Within r2SCAN meta-GGA, a neutral C vacancy in MgV4AlC2 (space group P-6m2) (32-atom cell, from the pure elements) is found to have a formation energy of 2.99 eV.

The (110) surface of BaPdO3 (space group C2/m) (9.7 Å film) was studied in SOGGA, where its computed smallest direct gap equals 1.706 eV.

Sn(In) (site 1 of 5) in In5GaP4Sb2 (space group Pm) (on 1 of 10 sublattice sites) was studied in LAK, where its computed gap between filled and empty levels equals 0.000 eV.

Within DFT-LDA, Y3PdAl3Si2 (space group P-62m) is found to have a density of states within about 0.2 eV of the Fermi level of 0.413 states/eV per atom.

Mg15AlPt8 (space group Imm2) was studied in HSE06 hybrid DFT, where its density of states within about 0.4 eV of the Fermi level equals 0.279 states/eV per atom.

Neutral Zr(Rh) (site 4 of 5) in ScZr3Rh12 (space group P4/mmm) (32 atoms per supercell, pure elements as reference) was studied in PET-MAD-S 1.6 (machine-learned potential), where its formation energy equals -0.30 eV.

Within GGA-PBEsol, Zr4Te3Se (space group Pm) is found to have a density of states within about 0.4 eV of the Fermi level of 0.464 states/eV per atom, a shear modulus (Hill average) of 49.79 GPa, a Young's modulus (Hill average) of 128.5 GPa, a highest zone-centre vibration of the computed cell of 226.7 cm⁻¹, a Poisson's ratio (Hill average) of 0.291 and a longitudinal speed of sound in a polycrystal of 4.736 km/s.

Within GGA-PBEsol, the (110) Fe2Pt3Ni surface (space group P4/mmm) (t_film = 7.6 Å) is found to have a net magnetic moment of 1.27 μB per atom.

Within WC, Mg3BN3 (space group P63/m) is found to have a hole mass (harmonic mean over directions) of 1.934 m_e.

Within r2SCAN meta-GGA, neutral Si(Ni) (site 2 of 5) in CoNi5Si6 (space group Pmm2) (supercell of 48 atoms) is found to have a mean outward shift of the defect site's first shell of neighbours of 0.021 Å and a largest shift of a host atom of 0.151 Å.

Within r2SCAN meta-GGA, neutral Rh(Cu) (site 3 of 3) in Rh3Cu5 (space group R-3m) (Cu-rich limit, 32-atom supercell) is found to have a formation energy of 0.23 eV.

A sheet of InCl3 was studied in r2SCAN meta-GGA, where its electron affinity equals 3.96 eV.

Within DFT-LDA, HfAg4Au4 (space group Cm) is found to have a computed band gap of 0.00 eV.

the (10-11) Sn3As2S6 surface (space group P-3) (t_film = 13.2 Å) was studied in HISS (remark: doubtful: it includes the strain energy of another functional's geometry), where its surface energy equals -0.01 J/m².

Within r2SCAN meta-GGA, Te(I) (site 2 of 2) in a sheet of Bi2SSeI2 (on 1 of 12 sublattice sites) is found to have a computed widest gap near the Fermi level of 1.673 eV and a computed gap between filled and empty levels of 0.263 eV.

Neutral V(Ni) in Mg2NiAg (space group Fm-3m) (supercell of 32 atoms) was studied in MS-PBEl, where its density of states within about 0.4 eV of the Fermi level equals 0.422 states/eV per atom.

the (010) TiPt2 surface (space group Immm) (t_film = 9.4 Å) was studied in r2SCAN+SOC (remark: doubtful: it includes the strain energy of another functional's geometry), where its surface energy equals 2.71 J/m².

Hg(In) (12-fold site) in LaMnIn5 (space group P4/mmm) (on 1 of 20 sublattice sites) was studied in r2SCAN meta-GGA (remark: doubtful), where its substitution energy equals 0.10 eV.

the (001) SrLa2SnO6 surface (space group P21/c) (t_film = 12.0 Å) was studied in DFT-LDA, where its electron affinity equals 3.43 eV.

the (110) MgZn2Te3 surface (space group C2221) (t_film = 17.7 Å) was studied in AM05, where its electron affinity equals 3.66 eV.

A sheet of AgC2S2O6F6 (space group P-1) (2 monolayers) was studied in r2SCAN+rVV10, where its density of states within about 0.2 eV of the Fermi level equals 0.130 states/eV per atom.

S(Se) (next to 3 Pd) in PtPd2Te4Se2 (space group Cm) (on 1 of 6 sublattice sites) was studied in r2SCAN meta-GGA, where its substitution energy equals 0.16 eV.

A neutral Ni vacancy in CeNiSb2 (space group P4/nmm) (32-atom cell, from the pure elements) was studied in PET-OMat-S (machine-learned potential), where its formation energy equals 0.30 eV.

Within r2SCAN+rVV10, In(Sn) (6-fold site) in Sn4SbP2 (space group R-3m) (on 1 of 16 sublattice sites) (remark: doubtful) is found to have a density of states within about 0.4 eV of the Fermi level of 0.346 states/eV per atom.

In5Sn3 (space group P4/mmm) was studied in HISS, where its density of states within about 0.4 eV of the Fermi level equals 0.426 states/eV per atom.

the (110) SnTe3 surface (space group P4/mmm) (t_film = 9.4 Å) was studied in DFT-LDA, where its density of states within about 0.2 eV of the Fermi level equals 0.404 states/eV per atom.

Within GGA-PBEsol, NbNi (space group P4/nmm) is found to have a bulk modulus of 209 GPa.

Within MACE-MPA-0 (machine-learned potential), pyrochlore Lu2Zr2O7 (space group Fd-3m) is found to have a volume of 13.0 Å³ per atom.

Bi(Zn) in Ag2ZnI4 (space group Pmn21) (on 1 of 4 sublattice sites) was studied in GGA-PBEsol, where its computed gap between filled and empty levels equals 0.285 eV.

Neutral S(Se) (site 3 of 3) in CdZn5S3Se3 (space group Cm) (supercell of 36 atoms) was studied in DD-r2SCANH, where its computed widest gap near the Fermi level equals 3.053 eV and its computed gap between filled and empty levels equals 3.053 eV.

Within PBEsol+SOC, Co(Fe) in FeSi2 (space group P4/mmm) (25% Co substitution) is found to have a density of states within about 0.4 eV of the Fermi level of 0.439 states/eV per atom, a net spin moment of the cell of 0.930 μB, a largest spin moment on one atom of 0.389 μB and a largest orbital moment on one atom, in size of 0.014 μB.

YCuS2 (space group P212121) was studied in r2SCAN+D3(BJ)-ATM, where its computed band gap equals 1.33 eV.